{"compound": "Ga4Al2BSb7", "space_group": "R3m", "method": "MS-B86bl", "DOS near EF (about ±0.4 eV) [states/eV per atom]": 0.051}
{"compound": "SrRh2Sn2", "space_group": "Fmmm", "method": "optPBE-vdW", "DOS near EF (about ±0.4 eV) [states/eV per atom]": 0.512}
{"compound": "La5YAu4In2", "space_group": "I4mm", "system": "on the lattice of La5YAu4Ag2", "method": "HSEsol", "remark": "doubtful: the average over energy may be far from the value at the Fermi level itself, and can even change the other way", "DOS near EF (about ±0.4 eV) [states/eV per atom]": 0.638}
{"compound": "ZnHg2Te3", "space_group": "I212121", "method": "mBEEF", "DOS near EF (about ±0.4 eV) [states/eV per atom]": 0.068}
{"compound": "AuCuIn4", "space_group": "P4/mmm", "method": "HSE06", "DOS near EF (about ±0.4 eV) [states/eV per atom]": 0.291}
{"compound": "Ag1 As2 Ge1 P1 Si1", "space_group": "P1", "method": "AM05", "DOS near EF (about ±0.4 eV) [states/eV per atom]": 0.179}
{"compound": "Ga1 Mg1 N1", "space_group": "P4/nmm", "method": "HSE06", "DOS near EF (about ±0.4 eV) [states/eV per atom]": 0.056}
{"compound": "Co2NiGa3", "space_group": "P4/mmm", "method": "AM05", "DOS near EF (about ±0.4 eV) [states/eV per atom]": 0.532}
{"compound": "F1 N2 Rb2", "space_group": "C2/m", "method": "r2SCAN", "DOS near EF (about ±0.4 eV) [states/eV per atom]": 0.408, "frequency of the highest optical mode at Γ in the computed cell [cm-1]": 1942}
{"compound": "Au2 Ba1 Ca1 Zn2", "space_group": "C2/m", "method": "OFR2", "DOS near EF (about ±0.4 eV) [states/eV per atom]": 0.581}
{"compound": "ZrS", "space_group": "P4/nmm", "method": "optB88-vdW", "DOS near EF (about ±0.4 eV) [states/eV per atom]": 0.629}
{"compound": "Cd8 Ni3 Pd1", "space_group": "Pm-3m", "method": "SCAN", "remark": "doubtful", "DOS near EF (about ±0.4 eV) [states/eV per atom]": 0.432}
{"compound": "Cu6 In3 Nb2 Ta1", "space_group": "Cmmm", "method": "HSE06", "DOS near EF (about ±0.4 eV) [states/eV per atom]": 0.366}
{"compound": "As2 Rh3", "space_group": "P-4m2", "method": "WC", "DOS near EF (about ±0.4 eV) [states/eV per atom]": 0.607}
{"compound": "As1 Au1 S1", "space_group": "Pnma", "system": "cell parameters taken from CuAsS", "method": "HSE06", "DOS near EF (about ±0.4 eV) [states/eV per atom]": 0.090}
{"compound": "Mo2 Nb2 Se5 Te3", "space_group": "P3m1", "method": "mTASK", "DOS near EF (about ±0.4 eV) [states/eV per atom]": 0.102, "spin polarisation of the electronic states near the Fermi level [%]": -53.36, "highest spin moment of any atom [μB]": 0.773}
{"compound": "Ba4 P1 Sb1", "space_group": "Cmcm", "method": "LDA", "remark": "doubtful", "DOS near EF (about ±0.4 eV) [states/eV per atom]": 0.643}
{"compound": "Au1 In2", "space_group": "Fm-3m", "method": "r²SCAN+rVV10", "DOS near EF (about ±0.4 eV) [states/eV per atom]": 0.321}
{"compound": "Au10 Mo1 W1", "space_group": "C2/m", "method": "PBEsol", "DOS near EF (about ±0.4 eV) [states/eV per atom]": 0.820, "spin polarisation of the electronic states near the Fermi level [%]": -0.73, "arithmetic mean of the Voigt and Reuss shear moduli [GPa]": 40.04, "Hill Young's modulus EH [GPa]": 111.9, "frequency of the highest optical mode at Γ in the computed cell [cm-1]": 171.2, "highest spin moment of any atom [μB]": 1.264}
{"compound": "Au4 Zr1", "space_group": "I4/m", "method": "HSE06", "DOS near EF (about ±0.4 eV) [states/eV per atom]": 0.315, "frequency of the highest optical mode at Γ in the computed cell [cm-1]": 186.5}
{"compound": "Ge1 Mn1 Sn1 Te4", "space_group": "Cm", "method": "rVV10", "DOS near EF (about ±0.4 eV) [states/eV per atom]": 0.435, "spin polarisation of the electronic states near the Fermi level [%]": 15.37, "highest spin moment of any atom [μB]": 3.709}
{"compound": "Cu1 Sn4", "space_group": "Ccce", "method": "PBEsol", "DOS near EF (about ±0.4 eV) [states/eV per atom]": 0.431, "arithmetic mean of the Voigt and Reuss shear moduli [GPa]": 17.59, "Hill Young's modulus EH [GPa]": 48.19, "frequency of the highest optical mode at Γ in the computed cell [cm-1]": 159.0, "VRH Poisson's ratio": 0.370, "polycrystalline longitudinal sound velocity [km s⁻¹]": 3.332}
{"compound": "B2 F8 Ta1", "space_group": "C2/m", "method": "r2SCAN", "DOS near EF (about ±0.4 eV) [states/eV per atom]": 0.423}
{"compound": "Hf3 Nb5 Ru4", "space_group": "I4/mmm", "system": "-1% strain applied along the [001] axis", "method": "HSE06", "DOS near EF (about ±0.4 eV) [states/eV per atom]": 0.448}
{"compound": "B3 C1 Hf2 Zr4", "space_group": "C2", "method": "PBEsol", "remark": "doubtful: it relaxed to a cell whose proportions differ from the given one's by over 8%", "DOS near EF (about ±0.4 eV) [states/eV per atom]": 0.621, "arithmetic mean of the Voigt and Reuss shear moduli [GPa]": 83.27, "Hill Young's modulus EH [GPa]": 209.7, "frequency of the highest optical mode at Γ in the computed cell [cm-1]": 587.0, "energy of mixing ΔE_mix (reference states: HfZr2C2 and HfZr2B2, both in space group Immm) [meV atom⁻¹]": -0.523, "VRH Poisson's ratio": 0.259}
{"compound": "Co2 Ni1 P6 Si3", "space_group": "C2", "system": "at a pressure of 8 GPa", "method": "BEEF-vdW", "DOS near EF (about ±0.4 eV) [states/eV per atom]": 0.470}
{"compound": "Al3 Ga1 W4 Zr4", "space_group": "Amm2", "system": "cell parameters taken from Zr4Nb4Al3Ga", "method": "SOGGA11", "DOS near EF (about ±0.4 eV) [states/eV per atom]": 0.604}
{"compound": "La2CuAuZn4SnGe", "space_group": "Amm2", "method": "PBEsol", "DOS near EF (about ±0.4 eV) [states/eV per atom]": 0.403, "arithmetic mean of the Voigt and Reuss shear moduli [GPa]": 35.75, "Hill Young's modulus EH [GPa]": 94.40, "frequency of the highest optical mode at Γ in the computed cell [cm-1]": 258.1, "energy of mixing ΔE_mix (reference states: La2CuAuZn4Ge2 and La2CuAuZn4Sn2, both in space group Amm2) [meV atom⁻¹]": -2.204, "VRH Poisson's ratio": 0.320}
{"compound": "Rh1 Si2", "space_group": "Fm-3m", "method": "PBEsol", "DOS near EF (about ±0.4 eV) [states/eV per atom]": 0.328, "frequency of the highest optical mode at Γ in the computed cell [cm-1]": 344.3}
{"compound": "Pd6HfSn", "space_group": "Fm-3m", "method": "LDA", "DOS near EF (about ±0.4 eV) [states/eV per atom]": 0.189, "arithmetic mean of the Voigt and Reuss shear moduli [GPa]": 88.44, "Hill Young's modulus EH [GPa]": 232.7, "frequency of the highest optical mode at Γ in the computed cell [cm-1]": 229.8, "energy of mixing ΔE_mix (reference states: Pd3Sn and Pd3Hf, both in space group Pm-3m) [meV atom⁻¹]": 14.24, "VRH Poisson's ratio": 0.315}
{"compound": "Pd3 Ti1 Zn2", "space_group": "P4/mmm", "method": "r2SCAN", "DOS near EF (about ±0.4 eV) [states/eV per atom]": 0.412, "spin polarisation of the electronic states near the Fermi level [%]": 20.11, "highest spin moment of any atom [μB]": 0.692}
{"compound": "Cd1 Zn1 Zr1", "space_group": "P4/nmm", "method": "PBEsol", "DOS near EF (about ±0.4 eV) [states/eV per atom]": 0.514, "frequency of the highest optical mode at Γ in the computed cell [cm-1]": 206.8}